Computed values

- amorphous Al3O3N, one triplet O2 molecule, at one cell's bottleneck, centred 1.08 Å from the nearest atom of the undisturbed glass, closest contact O to Al 2.01 Å: r²SCAN+rVV10 (remark: a learned potential made the glass; bonds of the glass change; the search can miss sites where the gas takes an electron or reacts; for the intact gas, which may also react with the glass; the gas is partly an ion, which semilocal DFT favours; some of the gas's spin passes to the glass; the barrier is only a lower bound for its path) jump length across the barrier 1.1 angstrom, largest net atomic displacement in the glass network on barrier crossing 0.9 angstrom, diffusion barrier of that individual hop from its less stable site, with coarser settings 0.76 eV, migration energy Em for that individual jump from its deeper side, computed with coarser settings 0.90 eV
- a-GeS2, one H2O molecule, at one cell's bottleneck, centred 1.6 Å from the nearest atom of the undisturbed glass, closest contact H to S 2.27 Å: r²SCAN+rVV10 (remark: a learned potential made the glass; a lower path may be missing) jump length across the barrier 5.9 angstrom, largest net atomic displacement in the glass network on barrier crossing 0.2 angstrom, diffusion barrier of that individual hop from its less stable site, with coarser settings 0.39 eV, migration energy Em for that individual jump from its deeper side, computed with coarser settings 0.47 eV